Simulation summary

1. W-Mo compound W$_{4}$Mo$_{3}$ (space group I4/mmm), (110) face, 4.4 Å film: EAM (force field) surface energy 2.39 J/m2
2. CuPt (space group P4/mmm): GGA-PBEsol (remark: doubtful) density of states within about 0.2 eV of the Fermi level 0.938 states/eV per atom
3. Ir-Co-Cu-Al compound IrCoCuAl$_{3}$ (space group P4mm), gallium on the aluminum site (next to 4 Cu and 4 Ir), 1 in 12: r²SCAN lattice constant a 2.924 Å, lattice constant c 8.859 Å, mean distance from the doped site to its 8 nearest neighbours 2.590 Å, change in volume per atom 0.187 %
4. 4H-silicon carbide(10$\bar{1}$0) (space group P6$_{3}$mc), 8.0 Å film, hydrogen-capped: HSE06@PBE theoretical smallest direct gap 3.772 eV; vs measured: bulk SiC (3C, F-43m): smallest direct gap 6.0 eV (298 K)